First-principles data

LaMg3PtRh2Y2 (Amm2); DFT (r2SCAN); formation energy -0.76 eV per atom
Rb2LiGeBr5 (Cmc21); r2SCAN+rVV10; Vzz(Li) 0.111 ×10²¹ V/m²; EFG asymmetry parameter η at the Li site 0.25; Li quadrupolar coupling constant CQ (absolute value) 0.107 MHz; highest Li NQR frequency 0.054 MHz; Vzz(Ge) -5.49 ×10²¹ V/m²; EFG asymmetry parameter η at the Ge site 0.24